Formula	System	Functional	Remark	Result
intermediate of the gas-phase oxidative addition Ru(acac)2(CO) + H2 → RuH2(acac)2(CO)	singlet, with both the old and the new bonds; acac: acetylacetonate	ωB97X-D3(BJ)	-	H–H distance (breaking bond) 0.85 Å; breaking H–H bond order from Mayer analysis 0.65; Ru-H bond distance (bond that forms during the reaction) 1.72 Å
the reaction RuF5* → RuF4* + F* on Ru/Si-terminated CsCl-type RuSi(110)	-	RPBE//rev-vdW-DF2	-	energy barrier for the surface reaction from the adsorbed initial state 0.99 eV; TS energy vs. gas-phase reactant -2.17 eV
wurtzite-structure AlN with 16.7% of its cation sites occupied by Cr	stress-free, one quasi-random Al40Cr8N48 cell, uniform polarization reversal through the layered hexagonal structure	r2SCAN	the same calculation in r2SCAN+rVV10 missed its lab check; an electronic state is unsure; real films switch at far lower fields	intrinsic coercive field from max. dE/dP along the path, forward switching 18.1 MV/cm; backward intrinsic coercive field (maximum-slope estimate from the switching path) 18.5 MV/cm
amorphous InGaZnO4	O atom (bonded to 2 Ga and 1 Zn; 2.53 Å from the defect) at interstitial H (charge -1; as H on metal; nearest metals Ga at 1.7 Å, Zn at 1.7 Å, Zn at 2.8 Å, Ga at 3.1 Å and Zn at 3.2 Å)	HSE06 on r2SCAN geometries	such values missed their lab check; a learned potential made the glass; usually not the lowest form at this charge	oxygen-17 quadrupolar coupling C_Q 6.52 MHz
6-cation-layer free-standing (0001) slab of hexagonal wurtzite ZnO (P63mc)	2×2 cell, with 2 × (Cl⁻ added on the positive face and H⁺ added on the negative face) per 36 Å² cell	r2SCAN+rVV10	not checked against measurements; sensitive to the arrangement of H; the k-mesh can miss a band edge	EA (bulk band edge, positive polar face) 6.09 eV; electron affinity (EA) based on the bulk conduction band edge, on the face with negative polarisation charge 3.66 eV
Mn-doped polar orthorhombic HfO₂ (Pca2₁) with Mn on 9.38% of cation sites and charge-compensating vacancies on 4.69% of O sites	stress-free, one quasi-random Hf29Mn3O61 cell	r2SCAN+rVV10	the polar phase is strongly distorted	volume per cation site 33.03 Å3; ⟨δ_polar⟩ of the anions from fluorite sites 0.177 Å; net cell spin moment with initial moments aligned parallel 15 μ_B
interstitial hydrogen near the interface between Si₃N₄ and Si(001)	0.2 Å into the Si from interface 2, bonded to 1 N at charge +1, bonded to 1 Si at charge -1	TASK	one site in one model; one charge is only metastable; includes a wider rearrangement of the stack; its depth differs with its charge; the same calculation in HSE06 missed its lab check	energy of the +1/0 charge transition level above the valence-band maximum of silicon 2.98 eV; energy of the +1/-1 charge transition level above the valence-band maximum of silicon 1.37 eV
RuF₃ on Al-terminated RuAl(100)	-	RPBE//rev-vdW-DF2	the same calculation in rev-vdW-DF2 missed its lab check; some starts fell apart, so it may be short-lived	adsorption energy (negative values indicate binding) -5.61 eV; formation energy, ΔE_form, using solid Ru, HF gas and H₂ gas as references -1.84 eV
rock-salt magnesium oxide	oxygen vacancy paired with the oxygen vacancy, in its lowest form at each charge	DD-r2SCAN	not checked against measurements	relaxation volume ΔV_rel of the +1 charge state, Fermi energy at the valence band edge 4.4 Å3; relaxation volume for q = +1, E_F at the CBM 14.8 Å3
pristine ruthenium (0001) substrate	C atom (bonded to H and 2 C, and to Ru of the surface; one of 4 alike) of intact adsorbed MgCp2, coverage 0.99 per nm²	PBEsol ΔSCF on r2SCAN+rVV10 geometries	its lab check passed, but had no case like this; partly dissociated, with a bond stretched by over 18%	carbon 1s electron binding energy below the Fermi level after calibration against a single experimental peak 284.15 eV
HF₂⁻-induced Si–C bond scission in SiF₃–CH₃ (low-k OSG cluster model) in aqueous solution	no further explicit waters, etchant at 1 mol/L, associative path	LC-ωPBE-D3(BJ)/SMD//B3LYP-D4	this method missed its lab check; with so few waters the separated reactants lie too high, so the etchant seems too reactive	free energy of activation ΔG_act (25 °C, max. rise from reactants or any prior minimum) 113.4 kJ/mol; log10(k_Eyring/s⁻¹) per bond at 25 °C with 1 mol/L etchant -7.1
gaseous WO2I	name: iododioxotungsten	ωB97X-D3(BJ)	-	harm. freq. (mode 1/6, ascending) 85 cm⁻¹; harm. freq. (mode 2/6, ascending) 133 cm⁻¹; harm. freq. (mode 3/6, ascending) 217 cm⁻¹; harm. freq. (mode 4/6, ascending) 351 cm⁻¹; harm. freq. (mode 5/6, ascending) 1016 cm⁻¹; harm. freq. (mode 6/6, ascending) 1074 cm⁻¹
Ta(CH3NCH2)(N(CH3)2)4 adsorbed on Al-terminated Al3Ta(110)	-	optB88-vdW//rev-vdW-DF2	the same calculation in rev-vdW-DF2 missed its lab check	formation energy ΔE_f with respect to solid tantalum and gaseous CH₄, NH₃ and H₂ 6.94 eV
the reaction AlH(MeCp)* → AlH* + (MeCp)* on Al/Sc-terminated Al3Sc(111)	-	harmonic transition-state theory on optB88-vdW//rev-vdW-DF2	the same calculation in rev-vdW-DF2 missed its lab check on barriers	log10(k_1/s⁻¹), forward step, T = 200 °C 7.3; log10(k_1/s⁻¹), forward step, T = 300 °C 8.3; log10(k_1/s⁻¹), forward step, T = 400 °C 9.1; log10 of the reverse reaction rate per site in s⁻¹ at unit coverages and 300 °C 5.5
wz-AlN:Ca,V with 33.3% Ca and 16.7% V as percentages of all cation sites	stress-free, one quasi-random Al24Ca16V8N48 cell	LDA	the same calculation in r2SCAN+rVV10 missed its lab check	high-frequency dielectric constant perpendicular to the c axis 6.54; ion-clamped dielectric constant parallel to c 6.73
polar orthorhombic (Pca21) Hf0.5Zr0.5O2 with Sc on 6.25% of the cation sites and Ta on 6.25% of the cation sites	stress-free, one quasi-random Hf14Zr14Sc2Ta2O64 cell, uniform polarization reversal through the tetragonal structure	PBEsol	the same calculation in r2SCAN+rVV10 missed its lab check; real films switch at far lower fields	intrinsic coercive field from max. dE/dP along the path, forward switching 13.8 MV/cm; backward intrinsic coercive field (maximum-slope estimate from the switching path) 15.4 MV/cm